Calculations on a surface Ru atom (bonded to H, 6 Al and 4 Ru; level with the adsorbate-free surface's top heavy atom) beside reacted HCOOH (split into CHO2 (on Al and Ru) and H (on Ru)) on bare RuAl(110) (coverage 1.00 per nm²) with PBEsol ΔSCF on r2SCAN+rVV10 geometries (remark: its lab check passed, but had no case like this; other products may be lower) yield a Ru 3d5/2 CLS relative to the substrate component of -0.07 eV.